First-principles data

| crystal | system | method | remark | O 1s binding energy shift in the initial-state approximation, relative to the O mean in the pristine film [eV] | O 1s binding energy shift without final-state effects, relative to the same atom in the absence of the defect [eV] |
|---|---|---|---|---|---|
| amorphous Ga-Zn-O with Ga:Zn = 2:1 | O atom (bonded to 2 Ga and 1 Zn; 2.65 Å from the defect) at an O vacancy holding two H (charge 0; as two H on metals; the missing O was bonded to 3 Ga; nearest metals Ga at 1.8 Å, Ga at 2.1 Å, Ga at 2.2 Å, Zn at 3.4 Å and Ga at 3.5 Å) | r2SCAN | not checked against measurements; a learned potential made the glass; with the core hole its sign may differ | 0.09 | -0.03 |
| amorphous In-Ga-O with In:Ga = 3:1 | O atom (bonded to 4 In; 2.96 Å from the defect) at an O vacancy (charge +2; the missing O was bonded to 3 In; nearest metals In at 2.5 Å, In at 2.6 Å, In at 2.9 Å, Ga at 3.1 Å and In at 3.2 Å) | r2SCAN | not checked against measurements; a learned potential made the glass; includes a lasting rearrangement of the glass; without the cell's charged background, about 0.2 eV higher per unit of positive charge; with the core hole its sign may differ | 0.52 | 0.06 |
| amorphous In-Ga-O with In:Ga = 1:2 | O atom (bonded to 1 In and 2 Ga; 2.60 Å from the defect) at an O vacancy holding one H (charge -1; as H on metal; the missing O was bonded to 1 In and 3 Ga; nearest metals Ga at 1.4 Å, Ga at 2.0 Å, Ga at 2.3 Å, In at 3.1 Å and Ga at 3.3 Å) | r2SCAN | not checked against measurements; a learned potential made the glass; metals trap two of the electrons, and in HSE06 such forms are almost never as stable as charge +1; without the cell's charged background, about 0.2 eV higher per unit of positive charge; with the core hole its sign may differ | -0.61 | -0.42 |
| amorphous Ga-Zn-O with Ga:Zn = 5:1 | O atom (bonded to 1 Ga and 2 Zn; 2.72 Å from the defect) at an O vacancy with one H 2.9 Å away (charge -1; as H on metal; the missing O was bonded to 3 Ga; the metals nearest to the vacant site are Ga at 1.5 Å, Ga at 1.6 Å, Ga at 2.1 Å, Ga at 3.1 Å and Ga at 3.5 Å) | r2SCAN | not checked against measurements; a learned potential made the glass; metals trap two of the electrons; without the cell's charged background, about 0.2 eV higher per unit of positive charge; with the core hole its sign may differ | -0.46 | -0.01 |
| a-InGaZnO (In:Ga:Zn = 1:1:2) | O atom (bonded to 2 In and 2 Ga; to 1 In and 2 Ga without the defect; 2.98 Å from the defect) at an O vacancy holding one H (charge +1; as H on metal; the missing O was bonded to 1 In and 2 Zn; nearest metals Zn at 1.9 Å, Zn at 1.9 Å, In at 2.8 Å, Ga at 3.2 Å and Ga at 3.4 Å) | r2SCAN | not checked against measurements; a learned potential made the glass; without the cell's charged background, about 0.2 eV higher per unit of positive charge; with the core hole its sign may differ | 0.64 | 0.19 |
| amorphous Ga-Zn-O with Ga:Zn = 1:1 | O atom (bonded to 2 Ga and 1 Zn; to 2 Ga and 2 Zn without the defect; 1.90 Å from the defect) at interstitial H (charge +1; as a hydroxyl; nearest metals Zn at 2.5 Å, Ga at 2.5 Å, Zn at 2.5 Å, Zn at 2.6 Å and Ga at 2.8 Å) | r2SCAN | not checked against measurements; a learned potential made the glass; includes a lasting rearrangement of the glass; without the cell's charged background, about 0.2 eV higher per unit of positive charge; with the core hole its sign may differ | 0.32 | 0.12 |
| amorphous In-Ga-O with In:Ga = 1:1 | O atom (bonded to 2 In and 1 Ga; 3.71 Å from the defect) at interstitial H (charge -1; as a hydroxyl; nearest metals Ga at 2.6 Å, In at 2.6 Å, In at 2.6 Å, Ga at 3.1 Å and In at 3.2 Å) | r2SCAN | not checked against measurements; a learned potential made the glass; it may ionize in a larger cell; metals trap two of the electrons, and in HSE06 such forms are almost never as stable as charge +1; includes a lasting rearrangement of the glass; without the cell's charged background, about 0.2 eV higher per unit of positive charge; with the core hole its sign may differ | -0.11 | 0.12 |
| amorphous Ga-Zn-O with Ga:Zn = 1:2 | O atom (bonded to 1 Ga and 3 Zn; 3.26 Å from the defect) at an O vacancy (charge 0; the missing O was bonded to 4 Zn; nearest metals Zn at 1.5 Å, Zn at 1.6 Å, Zn at 1.9 Å, Zn at 2.2 Å and Zn at 3.1 Å) | r2SCAN | not checked against measurements; a learned potential made the glass; with the core hole its sign may differ | 0.25 | 0.06 |